We ran r²SCAN on Cu2HfTe3 in C2/m and found that its distance to the next valence band is 0.22 eV.
When CeRu2Ge2 in I4/mmm is calculated with r²SCAN, the permittivity at 633 nm (ε1) is 5.6 and the permittivity at 633 nm (ε2) is 19.
We ran r²SCAN on VFeZn in I4mm and found that its volume is 13.2 Å³/atom.
We ran r2SCAN+rVV10 on TlGeON in Pca21 and found that its electron mass (along c) is 0.39 m_e, its electron mass (along a) is 0.45 m_e and its electron mass (along b) is 0.88 m_e.